Q: What does HSE06 give for interstitial H near the interface of nitrided SiO2 on 4H-SiC(11-20) (6.8 Å into the 4H-SiC from interface 2, bonded to 1 C at charge +1, bonded to 4 Si at charge -1) (remark: one site in one model; a metastable level; this method missed its lab check; includes rebonding)?
A: The ε_vert(0 → +1) − E_VBM of 4H-SiC is -0.19 eV, the ionic relaxation energy in charge state +1 after a vertical transition from charge state 0 is 2.57 eV and the ΔQ (+1/0) is 1.8 amu^½ Å.

Task: estimate the r2SCAN result for H on the O site in tetragonal GeO2.
Answer: d_min(H–Ge), q = +1 1.84 Å and off-center displacement of H (charge state +1) 0.13 Å

Q: What does r2SCAN give for an In atom (bonded to 5 O and 1 H; to 6 O without the defect; 2.07 Å from the defect) at an O vacancy holding two H (charge +2; as one H on metal and a hydroxyl; the missing O was bonded to 2 In and 2 Zn; nearest metals Zn at 1.9 Å, In at 2.2 Å, In at 2.2 Å, Zn at 2.6 Å and Zn at 3.5 Å) in amorphous 2:1:1 indium-gallium-zinc oxide (remark: such values missed their lab check, which had only other elements; a learned potential made the glass)?
A: The nuclear quadrupole interaction constant C_Q(¹¹⁵In) is -244 MHz and the quadrupole asymmetry parameter η is 0.37.

Q: What does r2SCAN give for In-doped wurtzite AlN with In on 16.7% of cation sites ((0001) film, -3% biaxial strain, one Al40In8N48 SQS) (remark: the same calculation in r2SCAN+rVV10 missed its lab check)?
A: The ε_∞ perpendicular to c is 4.49 and the high-frequency relative permittivity ε_∞ along c is 4.79.